First-principles data

A kink in the B step (close-packed, with a triangular microfacet) on the (111) surface of Rh (Fm-3m) (unreconstructed, from the vicinal (9 11 5) surface with kinks 6.7 Å apart and terraces 7.7 Å wide, for the Rh atom with 10 neighbours within 3.20 Å) was studied in GGA-PBEsol, where its displacement Δz from the ideal bulk site along the outward normal of the vicinal surface equals 0.02 Å, its mean signed deviation of bond lengths from their bulk values equals -0.2 % and its centroid of the occupied d-projected DOS with respect to EF equals -2.73 eV.

the reaction BHCl* → BCl* + H* on Cu(111) was studied in rev-vdW-DF2 (remark: not checked against measurements), where its surface reaction energy ΔE, each adsorbate in its own cell equals -0.04 eV.

Within r²SCAN, a stack of monoclinic HfO2(010) between TiN(001) electrodes (interface number 1) (remark: one small model of the interface; the same calculation in HSE06 failed its lab check) is found to have an electron barrier height ΦB,n at the electrode/oxide interface of 0.77 eV.

Within RPBE + dilute-defect thermodynamics, Pt₂Al₃ (P-3m1) (Al excess of 0.2 at.%) (remark: the same calculation in r2SCAN missed its lab check on diffusion in compounds; a lower path may exist) is found to have an Arrhenius activation energy of D⊥c for the Al antisite-vacancy pair at 300 °C, including defect formation and migration of 2.29 eV and a Q_eff for basal-plane diffusion via divacancies at 300 °C, E_f + Em of 3.54 eV.

Within r2SCAN + Boltzmann transport with a constant mean free path, Li2MgIn (Fm-3m) (r2SCAN structure) (remark: this method missed its lab check) is found to have an ordinary RH (295 K, B → 0) of 1.18 ×10⁻¹⁰ m³/C.

Within HISS, one Cl atom replacing one O atom in amorphous In-Ga oxide (In:Ga atomic ratio 1:5) (O site, d(O–Ga) = 1.85, 1.86 Å and d(O–In) = 2.18 Å in the pristine structure, EF = E_CBM, chemical potentials from ½Cl₂ and ½O₂) (remark: a learned potential made the glass; not checked against measurements; one site in one model) is found to have an energy of formation for charge state +1 of 2.76 eV.

Within rev-vdW-DF2, NiAl(110) slab with Al/Ni termination and a N(CH₃)₂ adsorbate layer (simulation cell of 0.94 nm² in the surface plane) (remark: the surface itself rearranges; at best metastable in rev-vdW-DF2) is found to have a surface work function at 6.4 adsorbates/nm² of 3.79 eV and a Δq_Bader per adsorbate (mean, negative for electron gain) at 6.4 nm⁻² of -0.75 e.

Within binary-encounter-Bethe (BEB) theory on Hartree-Fock orbitals with an ωB97M-V threshold, gaseous AlMe(tBu) (name: (tert-butyl)(methyl)aluminium) (remark: not checked against measurements) is found to have a total electron-impact ionization cross section Q_ion(8 eV) of 0.375 Å², a total electron-impact ionization cross section Q_ion(10 eV) of 0.929 Å², a total electron-impact ionization cross section Q_ion(12 eV) of 1.63 Å², a total electron-impact ionization cross section Q_ion(15 eV) of 3.26 Å², a total electron-impact ionization cross section Q_ion(20 eV) of 7.23 Å² and a total electron-impact ionization cross section Q_ion(30 eV) of 12.7 Å².

Within HSE06 on r2SCAN geometries, an O atom (bonded to 3 Ga; 2.87 Å from the defect) at interstitial H (charge -1; as a hydroxyl; nearest metals Zn at 2.4 Å, Zn at 2.4 Å, Ga at 2.5 Å, In at 2.9 Å and Ga at 2.9 Å) in low-density amorphous InGaZnO₄ (5.53 g/cm³) (remark: such values missed their lab check; a learned potential made the glass; metals trap two of the electrons, and in HSE06 such forms are almost never as stable as charge +1; includes a lasting rearrangement of the glass) is found to have a ¹⁷O C_Q of 5.93 MHz.

PhSH adsorbed on bare TiN(100) (intact molecule, surface coverage 0.86 nm^-2) was studied in rev-vdW-DF2, where its closest bonding distance of adsorbate S to surface Ti equals 2.71 Å.

Within GGA-PBEsol, tetragonal HfO₂ (P42/nmc) whose cation sites are 6.25% Al and 6.25% Sc and whose O sites are 3.12% vacant for charge compensation (zero pressure, one Hf₂₈Al₂Sc₂O₆₂ SQS) (remark: not checked against measurements; the tetragonal cell is distorted, and is tetragonal only on average) is found to have a one third of the trace of the optical dielectric tensor of 4.99.

the gas-phase reaction MoOCl4 → MoCl4 + O was studied in r2SCAN+rVV10//PBE0-D3(BJ) (remark: not checked against measurements), where its reaction enthalpy ΔrH at T = 298 K equals 491.7 kJ mol⁻¹.

gaseous GeH2I2 (name: diiodogermane) was studied in ωB97X-D3(BJ), where its distance from central Ge to ligand H equals 1.526 Å, its distance from central Ge to ligand I equals 2.477 Å, its H–Ge–H interatomic angle equals 113 deg, its minimum H-Ge-I angle equals 108 deg, its largest hydrogen–germanium–iodine bond angle equals 109 deg and its I–Ge–I interatomic angle equals 109 deg.

vacancy-compensated monoclinic P21/c ZrO₂ (12.5 cation% Al, 3.12% of O sites vacant) with the dopants in successively filled adjacent cation layers perpendicular to [010] of the polar phase (fully relaxed Zr₂₈Al₄O₆₂ supercell) was studied in HSE, where its average low-frequency dielectric constant at constant strain equals 18.0, its lowest principal static dielectric constant at constant strain equals 15.8, its middle principal static relative permittivity at fixed strain equals 18.2 and its highest principal static relative permittivity at constant strain equals 19.9.

Within PBEsol on r2SCAN geometries, the mean line of the regular N atoms inside the electrode in a stack of monoclinic ZrO2(010) between TiN(001) electrodes with 5.5 more O per nm² (remark: one small model of the interface) is found to have a SD of the initial-state N 1s CLS over atomic sites of 0.03 eV.

Within r2SCAN-D4//ωB97X-D3(BJ), the gas-phase dissociative ionization e⁻ + SnMe3(vinyl) → SnMe2(vinyl) + CH3⁺ + 2 e⁻ (remark: not checked against measurements) is found to have a thermodynamic threshold energy at 0 K of 12.80 eV.